Compound	Case	Method	Remark	Average bond length d_avg in cation layer 1 counted from the side where the vacuum level is higher [Å]	Average bond length d_avg in cation layer 2 counted from the side where the vacuum level is higher [Å]	Average bond length d_avg in cation layer 3 counted from the side where the vacuum level is higher [Å]	Average bond length d_avg in cation layer 4 counted from the side where the vacuum level is higher [Å]	Average bond length d_avg in cation layer 5 counted from the side where the vacuum level is higher [Å]	Average bond length d_avg in cation layer 6 counted from the side where the vacuum level is higher [Å]
freestanding (100)-oriented ZrO₂ thin film 6 cation layers thick, cut from the ferroelectric orthorhombic Pca2_1 phase	substitutions of 2 N for 3 O on both sides, 1 per 26 Å² cell on each, polar c-axis	r²SCAN+rVV10	not checked against measurements	2.072	2.135	2.149	2.149	2.135	2.072